First-principles data

a-HfO2 (6.7 OH/nm²), H2O adsorbed on a full inhibitor layer of octylphosphonic acid (bound by OctPO3H2 + OH* → PC8H17O3* + H* + H2O; 5.0 per nm²), 1.19 nm² cell by HSE06-D3(BJ)//r2SCAN+rVV10 (remark: r2SCAN+rVV10 missed its lab check on layers' densities and losses; one patch of a glass that a learned potential made) => E_ads of the molecule (negative = bound) -0.17 eV